First-principles data

Compound  Symmetry  Functional  Elastic stiffness c44 [GPa]  Hill-averaged Poisson ratio  Longitudinal wave speed c_L in a polycrystal [km s⁻¹]  Aggregate shear-wave velocity V_S [km s⁻¹]  Debye temperature derived from elastic moduli [K]
Al₄Rh₃Ru  P4/mmm  MACE-MPA-0 (machine-learned potential)  126.4  0.247  6.898  3.996  554.5